Q: What does HSE06 on r²SCAN geometries give for an In atom (bonded to 5 O and 1 H; to 6 O without the defect; 2.05 Å from the defect) at an O vacancy holding two H (charge +2; as one H on metal and a hydroxyl; the missing O was bonded to 1 In, 1 Ga and 2 Zn; nearest metals Ga at 1.8 Å, In at 2.1 Å, Zn at 2.4 Å, Zn at 2.5 Å and In at 3.5 Å) in amorphous InGaZnO4 (cooled at 270 K/ps) (remark: such values missed their lab check, which had only other elements; a learned potential made the glass)?
A: The quadrupole coupling constant C_Q of ¹¹⁵In is -83 MHz.

Task: estimate the HSE06-D3(BJ)//r²SCAN+rVV10 result for bis(ethylcyclopentadienyl)ruthenium adsorbed on a full inhibitor layer of butanoic acid (bound by nPrCOOH + OH* → C4H7O2* + H2O; 3.4 per nm²) on amorphous SiO₂ with 4.1 OH/nm² (simulation cell cross-section 1.45 nm²) (remark: not checked against measurements; one patch of a glass that a learned potential made; the slab has a lower form).
Answer: molecular adsorption energy, E(surface + molecule) − E(surface) − E(molecule) -0.90 eV